Computed values

triclinic KGdMo2O8
functional: r²SCAN+U
formation enthalpy: -2.52 eV/atom

Ca2ZnGe2O7(101) (space group P-42_1m)
functional: r²SCAN
surface energy: 0.85 J m-2

LaMnSbO6 (space group P312)
functional: r²SCAN+U
bulk modulus B0: 150 GPa

Sc3AlSi2 (space group Immm)
functional: r²SCAN
shear modulus: 68 GPa
Young modulus: 166 GPa

Hf2Al4C5 (space group R-3m)
functional: r²SCAN
volumetric mass density: 6.73 g/cm3
energy relative to competing phases: 19 meV atom⁻¹
cohesive energy per atom: 6.47 eV/atom
N(EF): 0.16 per eV per atom

Y3AlO (space group Pm-3m)
functional: r²SCAN
magnetic moment per atom: 0.00 μB per atom

Ag4Al3 (space group Immm)
functional: r²SCAN
bulk modulus B0: 106 GPa

SrMgFe2Ti2(PO4)6(10-14) (space group R3)
functional: r²SCAN+U
surface energy: 0.64 J m-2

CaNiSi2O6 clinopyroxene, neutral O-site vacancy (VO), O-rich
functional: r²SCAN+U
E_form: 5.92 eV

ThFe2Al(001) (space group Pmma)
functional: r²SCAN
r²SCAN adsorption energy of H: -0.773 eV
r2SCAN-calculated adsorption energy E_ads for CO: -1.94 eV
ΔE(H*) − ΔE(CO*) computed with r2SCAN: 1.17 eV

ScCo2Ga3 (space group Cmcm)
functional: r²SCAN
magnetic moment per atom: 0.00 μB per atom

ReBe16Sn7Ge8As32 (space group P-4)
functional: r²SCAN
maximum local magnetic moment: 0.53 μ_B
Js: 0.00 T
ferromagnetic stabilization energy relative to the lowest competing magnetic order: -1 meV per magnetic atom

Ca2Ga2GeO7 (space group P21)
functional: r²SCAN
calculated bandgap energy: 3.85 eV

arsenopyrite-type RhP2(001) (space group P2_1/c)
functional: r²SCAN
remark: perhaps lowered by a distortion
surface energy: 1.20 J m-2

chalcopyrite BeGeAs2(101)
functional: r²SCAN
surface energy: 0.97 J m-2

Na4OBr2(001) (space group I4/mmm)
functional: r²SCAN
surface energy: 0.18 J m-2